First-principles data

Formula & Case & Theory & Mean d_O-Ru to the surface prior to the kick [angstrom] & q$_{Bader}$ of the kicked O (before the kick) [e] & Mean Bader charge on the bonded Ru neighbors before the kick [e] \\
\hline
ruthenium (0001) (clean starting surface, added oxygen coverage 5.3 nm⁻²) & recoil ejection of O from the surface, topmost O, bonded to 3 Ru atoms of the slab, initial velocity along the outward normal, 0.76 nm² supercell, T = 0 K & DFT-r2SCAN & 2.01 & -0.80 & 0.37 \\